According to r2SCAN+rVV10, pyridine adsorbed on Ru(0001), with a full layer of H in fcc hollows (molecular adsorption, coverage 0.99 nm⁻²) has a shortest non-bonded adsorbate N to surface Ru distance of 3.63 Å.